Simulation summary

[r²SCAN] Ir2Os2Ni in I4/mmm, #139, no spin: formation energy per atom = 0.06 eV per atom
[r2SCAN+rVV10] TiTeI in C2/m, #12: formation energy per atom = -0.90 eV per atom